Simulation summary

ZrP₂O₆H₂ (space group #164), on the lattice of ZrP2O6F2 by DD-RSH-CAM => calculated smallest direct gap 8.495 eV
SrO (space group #194) by hybrid DFT (HSE06) => calculated smallest direct gap 4.521 eV, median energy of the optical transitions 10.52 eV [lab value: SrO (NaCl type, Fm-3m): smallest direct gap 5.79 eV (single crystal, 2 K, direct gap at X point)]
CuCaOSe (space group #129) by DFT (r2SCAN) => density 4.130 g/cm³, mean distance to the nearest neighbour 2.323 Å, lattice constant a 3.792 Å, lattice constant c 11.11 Å, mean distance from the Se site to its 5 nearest neighbours 2.656 Å
ordered In₁.₇₅Ga₀.₂₅AsBi (space group #6), -1% uniaxial strain along [010] by DFT (r2SCAN) => lattice constant a 7.840 Å, lattice constant b 4.459 Å, lattice constant c 15.03 Å, density 6.442 g/cm³, mean distance to the nearest neighbour 2.697 Å, shortest distance from Bi to its first shell of neighbours 2.728 Å